Simulation summary

Compound & Symmetry & Functional & Energy of mixing from MgGaAlSe2Te2 and MgGaAlSe2S2 in the C2 structure [meV/atom] \\
\hline
MgGaAlSe2TeS & P1 & revM06 & 10.46 \\